First-principles data

r2SCAN on HSE06 geometries gives Si on Ga's site next to a vacancy of As in zinc-blende GaAs (space group F-43m) (charge +1, spin 1/2, about Cs symmetry, nucleus: As with 1 Si at 2.39 Å and 3 Ga at 2.49 Å, 2.39 Å from the atom with the most spin) (remark: this charge is never the stable one) a quadrupole coupling eQVzz/h of ⁷⁵As of 58.8 MHz and a net spin on the atom (in its Voronoi cell) of 0.042 electrons.